Computed values

* amorphous In-Ga-Zn oxide (In:Ga:Zn = 2:2:1), O atom (bonded to 4 In and 1 Ga at 1.93 to 2.49 Å), defect-free, quenched sample 2: HSE06 on r2SCAN geometries (remark: such values missed their lab check; a learned potential made the glass) ¹⁷O quadrupolar coupling constant C_Q 1.78 MHz
* amorphous InZnO_x (In/Zn = 5/1), O atom (bonded to 3 In and 1 Zn at 2.05 to 2.30 Å), defect-free, melt-quenched sample 1: LAK on r2SCAN geometries (remark: such values missed their lab check; a learned potential made the glass) ¹⁷O quadrupolar coupling constant C_Q 2.79 MHz
* a-InGaZnO₄ model prepared by cooling at 3 K/ps, O atom (bonded to 1 In and 2 Zn; 3.01 Å from the defect) at an O vacancy (charge 0; the missing O was bonded to 1 Ga and 2 Zn; nearest metals Zn at 1.5 Å, Ga at 1.7 Å, Zn at 1.9 Å, Zn at 3.2 Å and Zn at 3.5 Å): HSE06 on r2SCAN geometries (remark: such values missed their lab check; a learned potential made the glass) ¹⁷O quadrupolar coupling constant C_Q -2.95 MHz
* amorphous InZnO_x (In/Zn = 1/5), O atom (bonded to 4 Zn; 2.78 Å from the defect) at an O vacancy holding one H (charge -1; as H on metal; the missing O was bonded to 1 In and 3 Zn; nearest metals Zn at 1.8 Å, Zn at 2.2 Å, In at 2.3 Å, Zn at 2.5 Å and Zn at 3.1 Å): LAK on r2SCAN geometries (remark: such values missed their lab check; a learned potential made the glass; it may ionize in a larger cell; metals trap two of the electrons, and in HSE06 such forms are almost never as stable as charge +1; the sign means little, as η is near 1) ¹⁷O quadrupolar coupling constant C_Q 1.69 MHz
* a-InGaZnO (In:Ga:Zn = 3:1:2), O atom (bonded to 3 In; to 3 In and 1 Ga without the defect; 2.76 Å from the defect) at interstitial H (charge +1; as a hydroxyl; nearest metals In at 2.6 Å, In at 2.6 Å, In at 2.7 Å, Ga at 2.8 Å and Ga at 2.9 Å): HSE06 on r2SCAN geometries (remark: such values missed their lab check; a learned potential made the glass) ¹⁷O quadrupolar coupling constant C_Q 3.77 MHz
* amorphous InGaO_x (In/Ga = 3/1), O atom (bonded to 4 In at 2.12 to 2.50 Å), defect-free, melt-quenched sample 3: r2SCAN (remark: such values missed their lab check; a learned potential made the glass) ¹⁷O quadrupolar coupling constant C_Q 3.02 MHz, asymmetry parameter of the nuclear quadrupole interaction 0.69
* amorphous GaZnO_x (Ga/Zn = 1/1), O atom (bonded to 2 Ga and 2 Zn; 2.71 Å from the defect) at an O vacancy holding one H (charge +1; as H on metal; the missing O was bonded to 2 Ga and 1 Zn; nearest metals Zn at 1.9 Å, Ga at 2.1 Å, Ga at 2.2 Å, Ga at 3.2 Å and Zn at 3.2 Å): r2SCAN (remark: such values missed their lab check; a learned potential made the glass) ¹⁷O quadrupolar coupling constant C_Q -2.36 MHz, asymmetry parameter of the nuclear quadrupole interaction 0.83
* a-InGaZnO (In:Ga:Zn = 4:1:1), O atom (bonded to 3 In at 2.08 to 2.13 Å), defect-free, melt-quenched sample 3: r2SCAN (remark: such values missed their lab check; a learned potential made the glass) ¹⁷O quadrupolar coupling constant C_Q 5.40 MHz, asymmetry parameter of the nuclear quadrupole interaction 0.61
* amorphous InGaO_x (In/Ga = 1/1), O atom (bonded to 3 In and 1 Ga; 2.98 Å from the defect) at interstitial H (charge -1; as H on metal; nearest metals Ga at 1.7 Å, In at 2.0 Å, Ga at 3.3 Å, In at 3.3 Å and In at 3.4 Å): LAK on r2SCAN geometries (remark: such values missed their lab check; a learned potential made the glass; usually not the lowest form at this charge) ¹⁷O quadrupolar coupling constant C_Q 3.51 MHz
* a-InGaZnO (In:Ga:Zn = 1:3:6), O atom (bonded to 4 Zn; 3.33 Å from the defect) at interstitial H (charge +1; as a hydroxyl; nearest metals Zn at 2.4 Å, Zn at 2.5 Å, Zn at 2.5 Å, Zn at 2.6 Å and Ga at 2.8 Å): HSE06 on r2SCAN geometries (remark: such values missed their lab check; a learned potential made the glass) ¹⁷O quadrupolar coupling constant C_Q 1.74 MHz
* a-InGaZnO (In:Ga:Zn = 2:3:1), O atom (bonded to 1 In, 1 Ga and 1 Zn at 1.82 to 2.13 Å), defect-free, melt-quenched sample 1: r2SCAN with semicore states (remark: such values missed their lab check; a learned potential made the glass) ¹⁷O quadrupolar coupling constant C_Q 4.84 MHz
* a-InGaZnO (In:Ga:Zn = 10:1:1), O atom (bonded to 3 In at 2.05 to 2.21 Å), defect-free, melt-quenched sample 1: LAK on r2SCAN geometries (remark: such values missed their lab check; a learned potential made the glass) ¹⁷O quadrupolar coupling constant C_Q 5.12 MHz
* a-InGaZnO (In:Ga:Zn = 1:1:2), O atom (bonded to 2 In, 1 Ga and 1 Zn; 2.86 Å from the defect) at an O vacancy (charge 0; the missing O was bonded to 1 Ga and 2 Zn; nearest metals Ga at 1.5 Å, Zn at 1.6 Å, Zn at 1.7 Å, Zn at 3.2 Å and Ga at 3.3 Å): HSE06 on r2SCAN geometries (remark: such values missed their lab check; a learned potential made the glass) ¹⁷O quadrupolar coupling constant C_Q 3.93 MHz
* amorphous InGaO_x (In/Ga = 2/1), O atom (bonded to 2 In and 2 Ga; 2.82 Å from the defect) at an O vacancy holding two H (charge 0; as two H on metals; the missing O was bonded to 3 In and 1 Ga; nearest metals Ga at 1.9 Å, In at 2.2 Å, In at 2.3 Å, In at 2.5 Å and In at 3.4 Å): r2SCAN (remark: such values missed their lab check; a learned potential made the glass) ¹⁷O quadrupolar coupling constant C_Q -2.35 MHz, asymmetry parameter of the nuclear quadrupole interaction 0.19
* amorphous InZnO_x (In/Zn = 1/3), O atom (of a hydroxyl; neighbours Zn at 1.96 Å (which has 4 O), Zn at 2.06 Å (4 O), In at 2.27 Å (6 O); H at 1.007 Å; 1.01 Å from the defect) at interstitial H (charge -1; as a hydroxyl; nearest metals In at 2.3 Å, Zn at 2.4 Å, Zn at 2.6 Å, In at 2.7 Å and Zn at 2.7 Å): HSE06 on r2SCAN geometries (remark: such values missed their lab check; a learned potential made the glass; it may ionize in a larger cell; metals trap two of the electrons, and in HSE06 such forms are almost never as stable as charge +1) ¹⁷O quadrupolar coupling constant C_Q -3.65 MHz, asymmetry parameter of the nuclear quadrupole interaction 0.40
* amorphous In-Ga-Zn oxide (In:Ga:Zn = 5:1:6), O atom (bonded to 2 In, 1 Ga and 1 Zn; 3.15 Å from the defect) at an O vacancy (charge 0; the missing O was bonded to 4 In; nearest metals In at 1.5 Å, In at 2.1 Å, In at 2.2 Å, In at 2.6 Å and Zn at 3.7 Å): HSE06 on r2SCAN geometries (remark: such values missed their lab check; a learned potential made the glass; the sign means little, as η is near 1) ¹⁷O quadrupolar coupling constant C_Q 2.10 MHz